Simulation summary

r²SCAN+rVV10 predicts that the ZrSeS2(101) surface [P21/m, monoclinic] (outermost layer S, subsurface Se, from the bulk band edges) has an EA of 4.6 eV.
DFT (r2SCAN) predicts that the (110) surface of Mg3HgS4 [P-43m] (ending in Mg2S2 over MgHgS2, from the bulk band edges) has an EA of 4.0 eV.
DFT (r2SCAN) predicts that the Zr3SiO8(112) surface [I-42m, tetragonal] (outermost layer O, subsurface O and 2 O, from the bulk band edges) has an EA of 2.8 eV.
hybrid DFT (HSE06) predicts that the KAgSe(001) surface [P4/nmm, tetragonal] (outermost layer K, subsurface Se, from the bulk band edges) has an EA of 1.2 eV.
hybrid DFT (HSE06) predicts that the (001) surface of Mg2NiTa2O8 [C2/c] (ending in half a plane of O over O, half a plane of O and O, from the bulk band edges) has an EA of 3.0 eV.
DFT (r2SCAN) predicts that the delafossite LuAgO2(0001) surface (outermost layer half a plane of Ag, subsurface O, from the bulk band edges) has an EA of 1.7 eV.
DFT (r2SCAN) gives the SrBi2B4O10(010) surface [P-1, triclinic] (outermost layer half a plane of O, subsurface B, from the bulk band edges) an EA of 2.0 eV.
r²SCAN+U gives the (010) surface of Cr7(PO4)6 [P-1] (ending in O (out of CrO3) over CrO2 (out of CrO3) and P, from the bulk band edges) an EA of 4.1 eV.